Formula & Symmetry & Case & Functional & Remark & Result \\
\hline
ZnSc2S4 & Fd-3m & S vacancy & HSE06 & further charges may be stable & E(+1/+2) - E_VBM 1.50 eV; E_CBM - E(+1/+2) 0.07 eV; E(0/+1) - E_VBM 1.55 eV; E_CBM - E(0/+1) 0.02 eV \\
ZnSr2O3 & Pnma, orthorhombic & vanadium incorporated on the Zn sublattice & HSE06 & - & E(+2/+3) - E_VBM 1.36 eV; E_CBM - E(+2/+3) 2.94 eV; E(+1/+2) - E_VBM 2.32 eV; E_CBM - E(+1/+2) 1.97 eV; E(0/+1) - E_VBM 3.96 eV; E_CBM - E(0/+1) 0.34 eV \\
monazite-type BiPO4 & P21/c & F on O's site, site 4e at 0.41 0.2 0.12 & DD-RSH-CAM & - & E(−1/+1) - E_VBM 5.26 eV; E_CBM - E(−1/+1) 1.23 eV \\
HfKS2F & P2_1/m, monoclinic & Nb_Hf center & r2SCAN with HSE06 band edges & - & E(−1/0) - E_VBM 2.46 eV; E_CBM - E(−1/0) 0.29 eV \\